Calculated properties

formula; case; method; QTAIM atomic charge of O in the ground state [e]; shift in the QTAIM atomic charge of O from its value in the defect-free crystal [e]
monoclinic HfO2; complex formed by Ti substituting for Hf and Al substituting for Hf, charge -1, atom: O with 1 Al at 1.85 Å, 1 Ti at 2.01 Å and 1 Hf at 2.04 Å, 1.8 Å from the defect; r²SCAN; -1.33; -0.04
A-La2O3; complex formed by Y substituting for La and Ge substituting for La, charge +1, atom: O with 1 Ge at 1.81 Å, 1 Y at 2.28 Å and 2 La at 2.48 to 2.49 Å, 1.8 Å from the defect; r²SCAN; -1.40; -0.03